Calculated properties

Task: estimate the r²SCAN result for Sr2Pt4AgIn3 [P-4m2].
Answer: shear modulus 21.8 GPa, Young's modulus E 60.6 GPa, Poisson's ratio 0.39, ρ_calc 10.4 g/cm3, incompressibility K 88.2 GPa and elastic anisotropy index Aᵁ 0.27

Q: What does r²SCAN give for MnFeSi [Pnma]?
A: The Mn magnetic moment is 3.14 μ_B, the Fe magnetic moment is 2.14 μ_B and the Si magnetic moment is -0.14 μ_B.